Simulation summary

[RPBE//rev-vdW-DF2] reaction AlH2(acac)* → AlH2* + acac* on Al/Cu-terminated η2-CuAl(001) (axes b < c < a), acac: acetylacetonate (remark: this method puts whole depositions too far uphill): reaction energy at infinite separation of the adsorbed species = 0.42 eV